Calculated properties

[hybrid DFT (HSE06)] V_N–O complex near the interface of SiO2 with Si3N4, within non-crystalline SiO2, 1.1 Å from interface no. 1 (remark: one site in one model; the defect moves or rebonds away from this site; its rebonding leaves an atom further out short of a bond; not checked against measurements): passivation reaction energy at the midgap Fermi level of amorphous Si3N4, chemical potential set by O2 molecules (negative if exothermic) = -3.83 eV, energy of the passivation reaction with H2O that releases H2 (negative = exothermic), EF at midgap of amorphous Si3N4 = -1.21 eV